Calculated properties

[r2SCAN meta-GGA] monoclinic SiP2O7 [P21/c, No. 14]: bulk modulus = 86 GPa
[r2SCAN meta-GGA] CuMg2IrO6 [P21/c]: bulk modulus = 132 GPa
[r2SCAN meta-GGA] Ca2Ni3PdP4 [P-4m2, No. 115]: bulk modulus = 125 GPa
[r2SCAN+U] CH3CeO7S [P43]: bulk modulus = 35 GPa